Calculated properties

When W [Im-3m] (in biaxial tension in (110), equal strains in the plane, free along its normal) is calculated with r²SCAN (remark: past the first instability in r2SCAN), the frequency of the softest non-translational phonon mode in a small supercell under 10% biaxial strain (negative values denote imaginary modes) is 1.48 THz.

We ran RPBE//r2SCAN+rVV10 on the removal of one surface atom as Pd(g) on Pd(110) + 18.7 Cl/nm² (adsorbed on the bare surface) (0.86 nm² slab cell) (remark: not checked against measurements; a rebuilt layer, which a real surface needn't reach; an upper bound; its electronic state is in doubt; r2SCAN+rVV10's magnetism here may be an artefact) and found that its E_rem, lowest value among the sites found, any ligands sourced from the surface is 2.87 eV.

When the band of the N-H stretch of weakly hydrogen-bonded NH bonded to three Al (one mode per cell) at the reacting site after the step N-H* + HfCl4 → N-HfCl3* + HCl on AlN(10-10), with one NH2 on each top Al and one H on each top N (0.9 nm² cell) is calculated with r2SCAN+rVV10 (remark: noisy force constants; the product may have lower forms), the harmonic vibrational wavenumber ν̃ is 3337 cm⁻¹ and the harmonic frequency with H replaced by D is 2436 cm⁻¹.

We ran r2SCAN+rVV10//rev-vdW-DF2 on the elementary step CHC* → CH* + C* on NiSi₂(111) with Si termination (remark: not checked against measurements) and found that its reaction energy relative to isolated adsorbed species, without coadsorbate interactions is 1.73 eV.

When the aqueous oxidation of the Si-Si bond of SiH2-SiH2 in the ring SiH2(SiH2)3 (a cluster model of amorphous silicon) by peracetic acid (3 extra explicit H2O, [etchant] = 1 M, multistep oxidation pathway) is calculated with PBE0-D3(BJ)/SMD//B3LYP-D4 (remark: this method missed its lab check), the overall free-energy barrier ΔG‡ (25 °C, largest climb from the reactants or any earlier minimum) is 80.6 kJ/mol and the log10 of the pseudo-first-order Eyring rate constant per bond in s⁻¹ at 25 °C and 1 mol/L etchant is -1.3.

We ran r2SCAN+rVV10 on the etch reaction ZrF4(s) + 2 C2H6(g) → ZrF2(C2H5)2(g) + 2 HF(g) of ZrF₄ in its bulk form [C2/c] and found that its energy of the overall reaction per atom removed is 7.56 eV.

When an O atom (bonded to 3 In; 3.32 Å from the defect) at interstitial H (charge +1; as a hydroxyl; nearest metals Ga at 2.5 Å, Zn at 2.7 Å, In at 2.9 Å, Ga at 3.0 Å and In at 3.0 Å) in low-density amorphous InGaZnO₄ (5.24 g/cm³) is calculated with HSE06 on r2SCAN geometries (remark: such values missed their lab check; a learned potential made the glass), the ¹⁷O quadrupolar coupling constant C_Q is 5.81 MHz.

When electron ionization of gaseous BCl(PH₃) with neutral loss of BCl to leave PH₃⁺ and 2 free electrons is calculated with PBE0-D3(BJ)//ωB97X-D3(BJ) (remark: not checked against measurements; a ground state's spin is unsure; the neutral has a lower form), the thermodynamic threshold (T = 0 K) is 9.82 eV.

When intralayer interstitial Cu in free-standing monolayer MoTe₂ (2H phase) is calculated with r2SCAN+rVV10 (remark: not checked against measurements), the formation enthalpy of the neutral defect with respect to fcc Cu is 1.96 eV.

We ran transition-state theory on rev-vdW-DF2//r2SCAN+rVV10 on tricarbonyl(trimethylenemethane)ruthenium adsorbed on a full inhibitor layer of butanethiol (bound by BuSH → C4H9S* + H*; 5.1 per nm²), less one molecule per cell, on clean (001) surface of C54-TiSi₂ (cell footprint 1.57 nm², gas pressure set to 10 Pa) (remark: not checked against measurements; the slab has a lower form; with estimated vibrations) and found that its log10 of the equilibrium fractional coverage by the intact molecule at 250 °C, ignoring reactions is -10.0.

We ran PBEsol ΔSCF on HSE06 geometries on an O atom (bonded to 1 Si at 1.61 Å and 2 La at 2.59 to 2.63 Å; 0.6 Å into the amorphous La2O3 from the interface) in a stack of amorphous La2O3 on amorphous SiO2 (remark: atoms' shifts narrowly missed their lab check; one small model of the interface) and found that its O 1s BE shift (reference: mean peak position inside the amorphous La₂O₃ film) is 1.45 eV, its initial-state component of the oxygen 1s chemical shift from the mean peak position inside the amorphous La₂O₃ is 0.52 eV and its electronic relaxation contribution to the O 1s BE shift from the average over interior oxygen atoms of the amorphous La₂O₃ is 0.93 eV.

We ran r2SCAN on r2SCAN+rVV10 geometries on a Cl atom (bonded to Hf, and to Ge of the surface) of intact adsorbed HfCl4 on clean (100) surface of germanium with p(2×2) ordering of buckled dimers (θ = 0.78 nm⁻²) and found that its ground-state Bader charge of Cl is -0.61 e, its Cl Bader charge (core-hole state, incl. hole charge) is 0.02 e and its screening electrons gained by the adsorbate with the core hole (Bader count, which overstates charge transfer) is 0.33.